Calculated properties

NbCoIrZn (F-43m), (111) slab, top layer half a layer of Co, then Zn by r2SCAN -> vacuum work function 4.25 eV
Tb6IrBr10 (P-1), (201) slab, top layer TbBr3 (out of Tb6IrBr10), then Tb5IrBr7 (out of Tb6IrBr10) and Tb6IrBr10 by r2SCAN+rVV10 -> tensile surface stress τ averaged over in-plane directions 0.0 N/m
RbNa2BO3 (Pmmn), Pr_Na by r2SCAN with HSE06 band edges (remark: further charges may be stable) -> zero-phonon line (ZPL) for hole capture at q = +1 3.56 eV, lattice relaxation energy for hole capture by the +1 charge state 1.07 eV, ⟨ħω⟩ (h⁺ capture, initial q = +1) 57 meV, Huang–Rhys factor S (lower bound, hole capture, q = +1) 18.7, classical barrier for nonradiative hole capture in charge state +1 1.45 eV, peak emission energy Eem for hole capture at charge +1 (if radiative) 2.49 eV
MgFe2O4 (Cmcm), (130) slab, top layer O, then Mg by r2SCAN+U -> surface energy per unit area 1.11 J/m²
(La0.375Lu0.625)2O3 (Ia-3), random substitutional alloy by HSE06 -> calculated bandgap 5.01 eV
Zn2SnSiP4 (I-4), (101) slab, top layer Zn, then P and, on the other side, top layer P, then Zn by r2SCAN -> γ_avg 1.09 J/m², average of the principal surface stresses (mean of both faces, tension positive) 1.1 N/m
CoPSe (Pbca), V_Se by r2SCAN with HSE06 band edges -> emission FWHM at 300 K for electron capture in charge state +1 0.27 eV
Ba2Si (Pnma), (101) surface, ending in Ba over Si and, on the other side, ending in Ba over BaSi by r2SCAN -> γ_avg 0.59 J/m², average of the principal surface stresses (mean of both faces, tension positive) 0.7 N/m
CuNiCr2O8 (C2/m), (100) slab, top layer O, then O and Cr, from the bulk band edges by HSE06 -> conduction band minimum below the vacuum level 6.29 eV
Cu2GaAlTe4 (I-4), Al_Ga, in the growth limit that most favours this defect by r2SCAN+rVV10 with HSE06 band edges -> ΔHf (EF = E_VBM + Eg/2) 0.00 eV
W7MoSe16 (P-6m2), Re_Mo by r2SCAN+rVV10 with HSE06 band edges -> number of unpaired electrons in the +1 charge state 0.00, number of unpaired electrons in the 0 charge state 1, number of unpaired electrons in the -1 charge state 0.00
BaBiO(BO3) (Pnma), (101) surface, ending in 2 O over O by r2SCAN -> surface energy per unit area 0.31 J/m²
orthorhombic PtSi (Pnma), V_Pt⁰, under platinum-rich conditions by r2SCAN -> unrelaxed formation energy E_f 2.54 eV, change in total magnetization 0.0 Bohr magnetons
HfO2 (Pca2_1), Sc_Hf–Ta_Hf pair by r2SCAN (remark: some electrons of Sc_Hf–Ta_Hf(-6) may be the host's own; Sc_Hf–Ta_Hf(-6) may not be converged; some electrons of Sc_Hf–Ta_Hf(-8) may be the host's own; Sc_Hf–Ta_Hf(-8) may not be converged) -> (−8/−6) CTL above the VBM 5.12 eV
Zr5AlPb2 (I4/mcm), neutral Zr vacancy, site 4b at 0 0.5 0.25, Zr-rich by r2SCAN -> unrelaxed formation energy E_f 1.95 eV, change in total magnetization 4 Bohr magnetons
BaCoN3 (C2/m), (001) slab, top layer N, then N, from the bulk band edges by HSE06 -> IP 4.51 eV